First-principles data

We ran r²SCAN+rVV10 on the reaction Sc* + N2H4(g) → Sc(N2H4)* at a top Sc atom (originally bonded to 5 F) on ScF3(100) at its fivefold site (1.62 nm² cell) (remark: not checked against measurements; includes a rearrangement of the surface) and found that its energy change on ligand uptake is -2.07 eV.
When W diffusion along the coincidence interface of Ru(0001) with Ta-terminated WC-type TaN(0001) (matched at 16:13 surface cells, rotated by 13.9°, TaN strained by 2.2% and 2.2%) is calculated with PBEsol (remark: the same calculation in r2SCAN missed its lab check; an idealized interface; metastable, as the host can rebuild around the defect), the E_seg relative to the most stable bulk Ru site (negative = bound) is -0.13 eV.